Simulation summary

V<sub>In</sub><sup>0</sup> (next to 4 As) in In<sub>2</sub>Ga<sub>5</sub>P<sub>2</sub>As<sub>5</sub> in Imm2 (28-atom supercell, elemental reference states) was studied in DFT-PBEsol, where its defect formation enthalpy ΔH<sub>f</sub> equals 2.93 eV.